First-principles data

bare Mo(110), surface Mo atom (bonded to H and 10 Mo, and to C of the adsorbate; level with the adsorbate-free surface's top heavy atom) beside intact adsorbed (benzene)(1,3-cyclohexadiene)ruthenium, coverage 0.89 per nm² by PBEsol ΔSCF on r²SCAN+rVV10 geometries (remark: its lab check passed, but had no case like this; partly dissociated, with a bond stretched by over 18%) → Mo 3d5/2 core-level binding energy (CLBE, Fermi-level reference, aligned to one measured peak) 227.78 eV, binding energy offset of the molybdenum 3d5/2 photoemission peak from the substrate's own peak -0.12 eV